DFT results

We ran Boltzmann equation in r2SCAN+U, with Na's mass set to 7 on NaCrGe2O6 (space group C2/c) (temperature: 300, mass of: Na, mass: 7.0) (remark: without scattering by spins) and found that its directionally averaged κL at room temperature from the r2SCAN+U phonon BTE with one element's mass altered is 6.28 W/m-K, its maximum directional κ_lat at room temperature from the phonon BTE with r²SCAN+U force constants and an artificial mass for one element is 7.90 W/m-K, its smallest principal value of the lattice thermal conductivity tensor at room temperature from the Boltzmann transport equation with r²SCAN+U and a modified mass for one element is 5.41 W/m-K, its lattice thermal conductivity anisotropy ratio κ_max/κ_min at room temperature (BTE, r2SCAN+U, one element's mass changed) is 1.46, its directionally averaged lattice thermal conductivity of the isotopically pure crystal at room temperature from the Boltzmann transport equation using r²SCAN+U, with an altered atomic mass for one element is 6.33 W/m-K and its a-axis phonon thermal conductivity κph at room temperature (Boltzmann transport, r2SCAN with Hubbard U, one element's mass artificially changed) is 5.59 W/m-K.
When Mg2Sn3O8 (space group P63mc) (temperature: 300, mass of: Mg, mass: 81.0) is calculated with Boltzmann equation in r2SCAN+U, with Mg's mass set to 81, the directionally averaged κL at room temperature from the r2SCAN+U phonon BTE with one element's mass altered is 8.42 W/m-K, the maximum directional κ_lat at room temperature from the phonon BTE with r²SCAN+U force constants and an artificial mass for one element is 9.79 W/m-K, the smallest principal value of the lattice thermal conductivity tensor at room temperature from the Boltzmann transport equation with r²SCAN+U and a modified mass for one element is 5.66 W/m-K, the lattice thermal conductivity anisotropy ratio κ_max/κ_min at room temperature (BTE, r2SCAN+U, one element's mass changed) is 1.73, the directionally averaged lattice thermal conductivity of the isotopically pure crystal at room temperature from the Boltzmann transport equation using r²SCAN+U, with an altered atomic mass for one element is 8.62 W/m-K and the mean phonon Γ/ω at room temperature (r2SCAN+U BTE, atomic mass of one species altered) is 1.28 %.
When MgVO3 (space group Cmcm) (temperature: 300, mass of: Mg, mass: 50.9) is calculated with Boltzmann equation in r2SCAN+U, with Mg's mass set to 50.9 (remark: without scattering by spins), the directionally averaged κL at room temperature from the r2SCAN+U phonon BTE with one element's mass altered is 11.07 W/m-K, the maximum directional κ_lat at room temperature from the phonon BTE with r²SCAN+U force constants and an artificial mass for one element is 12.46 W/m-K, the smallest principal value of the lattice thermal conductivity tensor at room temperature from the Boltzmann transport equation with r²SCAN+U and a modified mass for one element is 9.31 W/m-K, the lattice thermal conductivity anisotropy ratio κ_max/κ_min at room temperature (BTE, r2SCAN+U, one element's mass changed) is 1.34, the directionally averaged lattice thermal conductivity of the isotopically pure crystal at room temperature from the Boltzmann transport equation using r²SCAN+U, with an altered atomic mass for one element is 11.15 W/m-K and the a-axis phonon thermal conductivity κph at room temperature (Boltzmann transport, r2SCAN with Hubbard U, one element's mass artificially changed) is 11.44 W/m-K.
When NiNbO3 (space group P-1) (temperature: 300, mass of: Nb, mass: 180.9) is calculated with Boltzmann equation in r2SCAN+U, with Nb's mass set to 180.9 (remark: without scattering by spins), the directionally averaged κL at room temperature from the r2SCAN+U phonon BTE with one element's mass altered is 8.82 W/m-K, the maximum directional κ_lat at room temperature from the phonon BTE with r²SCAN+U force constants and an artificial mass for one element is 9.54 W/m-K, the smallest principal value of the lattice thermal conductivity tensor at room temperature from the Boltzmann transport equation with r²SCAN+U and a modified mass for one element is 8.02 W/m-K, the lattice thermal conductivity anisotropy ratio κ_max/κ_min at room temperature (BTE, r2SCAN+U, one element's mass changed) is 1.19, the directionally averaged lattice thermal conductivity of the isotopically pure crystal at room temperature from the Boltzmann transport equation using r²SCAN+U, with an altered atomic mass for one element is 8.86 W/m-K and the a-axis phonon thermal conductivity κph at room temperature (Boltzmann transport, r2SCAN with Hubbard U, one element's mass artificially changed) is 9.43 W/m-K.
When TiGeO3 (space group R-3) (temperature: 300, mass of: Ti, mass: 91.2) is calculated with Boltzmann equation in r2SCAN+U+rVV10, with Ti's mass set to 91.2, the directionally averaged κL at room temperature from the r2SCAN+U phonon BTE with one element's mass altered is 10.78 W/m-K, the directionally averaged lattice thermal conductivity of the isotopically pure crystal at room temperature from the Boltzmann transport equation using r²SCAN+U, with an altered atomic mass for one element is 10.87 W/m-K, the mean phonon Γ/ω at room temperature (r2SCAN+U BTE, atomic mass of one species altered) is 3.61 %, the interband tunnelling share of the lattice thermal conductivity at room temperature (Boltzmann equation, r²SCAN+U, modified mass for one element) is 3.39 %, the relative contribution of four-phonon processes to the scattering of heat-carrying modes at room temperature, from the r²SCAN+U Boltzmann transport equation with the atomic mass of one element modified is 8.3 % and the phonon MFP at 50% κL accumulation at room temperature from the r2SCAN+U BTE with the atomic mass of one element modified is 175.6 nm.
When karrooite (MgTi2O5) (space group Cmcm) (temperature: 300, mass of: Mg, mass: 58.9) is calculated with Boltzmann equation in r2SCAN+U, with Mg's mass set to 58.9, the directionally averaged κL at room temperature from the r2SCAN+U phonon BTE with one element's mass altered is 9.59 W/m-K, the maximum directional κ_lat at room temperature from the phonon BTE with r²SCAN+U force constants and an artificial mass for one element is 10.21 W/m-K, the smallest principal value of the lattice thermal conductivity tensor at room temperature from the Boltzmann transport equation with r²SCAN+U and a modified mass for one element is 8.97 W/m-K, the lattice thermal conductivity anisotropy ratio κ_max/κ_min at room temperature (BTE, r2SCAN+U, one element's mass changed) is 1.14, the directionally averaged lattice thermal conductivity of the isotopically pure crystal at room temperature from the Boltzmann transport equation using r²SCAN+U, with an altered atomic mass for one element is 9.66 W/m-K and the mean phonon Γ/ω at room temperature (r2SCAN+U BTE, atomic mass of one species altered) is 2.69 %.
We ran Boltzmann equation in r2SCAN+U, with Tc's mass set to 186.2 on Ni34Tc3O40 (space group I4/mmm) (temperature: 300, mass of: Tc, mass: 186.2) (remark: without scattering by spins) and found that its directionally averaged κL at room temperature from the r2SCAN+U phonon BTE with one element's mass altered is 13.84 W/m-K and its directionally averaged lattice thermal conductivity of the isotopically pure crystal at room temperature from the Boltzmann transport equation using r²SCAN+U, with an altered atomic mass for one element is 13.99 W/m-K.
We ran Boltzmann equation in r2SCAN+U, with K's mass set to 1 on KMn3O6 (space group Cm) (temperature: 300, mass of: K, mass: 1.0) (remark: without scattering by spins) and found that its directionally averaged κL at room temperature from the r2SCAN+U phonon BTE with one element's mass altered is 21.39 W/m-K, its maximum directional κ_lat at room temperature from the phonon BTE with r²SCAN+U force constants and an artificial mass for one element is 33.64 W/m-K, its smallest principal value of the lattice thermal conductivity tensor at room temperature from the Boltzmann transport equation with r²SCAN+U and a modified mass for one element is 2.92 W/m-K, its lattice thermal conductivity anisotropy ratio κ_max/κ_min at room temperature (BTE, r2SCAN+U, one element's mass changed) is 11.53, its directionally averaged lattice thermal conductivity of the isotopically pure crystal at room temperature from the Boltzmann transport equation using r²SCAN+U, with an altered atomic mass for one element is 21.40 W/m-K and its a-axis phonon thermal conductivity κph at room temperature (Boltzmann transport, r2SCAN with Hubbard U, one element's mass artificially changed) is 27.62 W/m-K.
When Dy3CrO6 (space group R-3) (temperature: 300, grain: 50, mass of: Dy, mass: 40.0) is calculated with Boltzmann equation in r2SCAN+U, with Dy's mass set to 40 (remark: without scattering by spins), the directionally averaged κL at room temperature from the r2SCAN+U phonon BTE with one element's mass altered is 16.72 W/m-K, the maximum directional κ_lat at room temperature from the phonon BTE with r²SCAN+U force constants and an artificial mass for one element is 17.51 W/m-K, the smallest principal value of the lattice thermal conductivity tensor at room temperature from the Boltzmann transport equation with r²SCAN+U and a modified mass for one element is 15.14 W/m-K, the lattice thermal conductivity anisotropy ratio κ_max/κ_min at room temperature (BTE, r2SCAN+U, one element's mass changed) is 1.16, the directionally averaged lattice thermal conductivity of the isotopically pure crystal at room temperature from the Boltzmann transport equation using r²SCAN+U, with an altered atomic mass for one element is 16.78 W/m-K and the a-axis phonon thermal conductivity κph at room temperature (Boltzmann transport, r2SCAN with Hubbard U, one element's mass artificially changed) is 17.51 W/m-K.
When ZnFe2O4 (space group Imma) (temperature: 300, grain: 50, mass of: Zn, mass: 24.0) is calculated with Boltzmann equation in r2SCAN+U, with Zn's mass set to 24 (remark: without scattering by spins), the directionally averaged κL at room temperature from the r2SCAN+U phonon BTE with one element's mass altered is 16.81 W/m-K, the maximum directional κ_lat at room temperature from the phonon BTE with r²SCAN+U force constants and an artificial mass for one element is 18.08 W/m-K, the smallest principal value of the lattice thermal conductivity tensor at room temperature from the Boltzmann transport equation with r²SCAN+U and a modified mass for one element is 15.86 W/m-K, the lattice thermal conductivity anisotropy ratio κ_max/κ_min at room temperature (BTE, r2SCAN+U, one element's mass changed) is 1.14, the directionally averaged lattice thermal conductivity of the isotopically pure crystal at room temperature from the Boltzmann transport equation using r²SCAN+U, with an altered atomic mass for one element is 16.88 W/m-K and the a-axis phonon thermal conductivity κph at room temperature (Boltzmann transport, r2SCAN with Hubbard U, one element's mass artificially changed) is 18.08 W/m-K.
When LiNiSnO4 (space group Imma) (temperature: 300, mass of: Sn, mass: 47.9) is calculated with Boltzmann equation in r2SCAN+U, with Sn's mass set to 47.9 (remark: without scattering by spins), the directionally averaged κL at room temperature from the r2SCAN+U phonon BTE with one element's mass altered is 9.68 W/m-K, the maximum directional κ_lat at room temperature from the phonon BTE with r²SCAN+U force constants and an artificial mass for one element is 12.11 W/m-K, the smallest principal value of the lattice thermal conductivity tensor at room temperature from the Boltzmann transport equation with r²SCAN+U and a modified mass for one element is 8.45 W/m-K, the lattice thermal conductivity anisotropy ratio κ_max/κ_min at room temperature (BTE, r2SCAN+U, one element's mass changed) is 1.43, the directionally averaged lattice thermal conductivity of the isotopically pure crystal at room temperature from the Boltzmann transport equation using r²SCAN+U, with an altered atomic mass for one element is 9.79 W/m-K and the a-axis phonon thermal conductivity κph at room temperature (Boltzmann transport, r2SCAN with Hubbard U, one element's mass artificially changed) is 12.11 W/m-K.
We ran Boltzmann equation in r2SCAN+U, with Ta's mass set to 92.9 on Mg2FeTa2O8 (space group C2/c) (temperature: 300, mass of: Ta, mass: 92.9) (remark: without scattering by spins) and found that its directionally averaged κL at room temperature from the r2SCAN+U phonon BTE with one element's mass altered is 5.12 W/m-K, its maximum directional κ_lat at room temperature from the phonon BTE with r²SCAN+U force constants and an artificial mass for one element is 6.25 W/m-K, its smallest principal value of the lattice thermal conductivity tensor at room temperature from the Boltzmann transport equation with r²SCAN+U and a modified mass for one element is 4.18 W/m-K, its lattice thermal conductivity anisotropy ratio κ_max/κ_min at room temperature (BTE, r2SCAN+U, one element's mass changed) is 1.50, its directionally averaged lattice thermal conductivity of the isotopically pure crystal at room temperature from the Boltzmann transport equation using r²SCAN+U, with an altered atomic mass for one element is 5.14 W/m-K and its a-axis phonon thermal conductivity κph at room temperature (Boltzmann transport, r2SCAN with Hubbard U, one element's mass artificially changed) is 4.37 W/m-K.
When Fe2WO6 (space group Pbcn) (temperature: 300, mass of: W, mass: 55.9) is calculated with Boltzmann equation in r2SCAN+U, with W's mass set to 55.9 (remark: without scattering by spins), the directionally averaged κL at room temperature from the r2SCAN+U phonon BTE with one element's mass altered is 5.28 W/m-K, the maximum directional κ_lat at room temperature from the phonon BTE with r²SCAN+U force constants and an artificial mass for one element is 6.57 W/m-K, the smallest principal value of the lattice thermal conductivity tensor at room temperature from the Boltzmann transport equation with r²SCAN+U and a modified mass for one element is 4.07 W/m-K, the lattice thermal conductivity anisotropy ratio κ_max/κ_min at room temperature (BTE, r2SCAN+U, one element's mass changed) is 1.61, the directionally averaged lattice thermal conductivity of the isotopically pure crystal at room temperature from the Boltzmann transport equation using r²SCAN+U, with an altered atomic mass for one element is 5.30 W/m-K and the a-axis phonon thermal conductivity κph at room temperature (Boltzmann transport, r2SCAN with Hubbard U, one element's mass artificially changed) is 5.20 W/m-K.
When MgFeCrO4 (space group Imma) (temperature: 300, mass of: Mg, mass: 137.3) is calculated with Boltzmann equation in r2SCAN+U, with Mg's mass set to 137.3 (remark: without scattering by spins), the directionally averaged κL at room temperature from the r2SCAN+U phonon BTE with one element's mass altered is 23.94 W/m-K, the maximum directional κ_lat at room temperature from the phonon BTE with r²SCAN+U force constants and an artificial mass for one element is 25.74 W/m-K, the smallest principal value of the lattice thermal conductivity tensor at room temperature from the Boltzmann transport equation with r²SCAN+U and a modified mass for one element is 22.98 W/m-K, the lattice thermal conductivity anisotropy ratio κ_max/κ_min at room temperature (BTE, r2SCAN+U, one element's mass changed) is 1.12, the directionally averaged lattice thermal conductivity of the isotopically pure crystal at room temperature from the Boltzmann transport equation using r²SCAN+U, with an altered atomic mass for one element is 25.39 W/m-K and the a-axis phonon thermal conductivity κph at room temperature (Boltzmann transport, r2SCAN with Hubbard U, one element's mass artificially changed) is 23.10 W/m-K.
We ran Boltzmann equation in r2SCAN+U, with Zn's mass set to 118.7 on Mg30ZnNiO32 (space group P4/mmm) (temperature: 300, mass of: Zn, mass: 118.7) (remark: without scattering by spins) and found that its directionally averaged κL at room temperature from the r2SCAN+U phonon BTE with one element's mass altered is 26.09 W/m-K, its maximum directional κ_lat at room temperature from the phonon BTE with r²SCAN+U force constants and an artificial mass for one element is 26.14 W/m-K, its smallest principal value of the lattice thermal conductivity tensor at room temperature from the Boltzmann transport equation with r²SCAN+U and a modified mass for one element is 25.99 W/m-K, its lattice thermal conductivity anisotropy ratio κ_max/κ_min at room temperature (BTE, r2SCAN+U, one element's mass changed) is 1.01, its directionally averaged lattice thermal conductivity of the isotopically pure crystal at room temperature from the Boltzmann transport equation using r²SCAN+U, with an altered atomic mass for one element is 27.44 W/m-K and its a-axis phonon thermal conductivity κph at room temperature (Boltzmann transport, r2SCAN with Hubbard U, one element's mass artificially changed) is 26.14 W/m-K.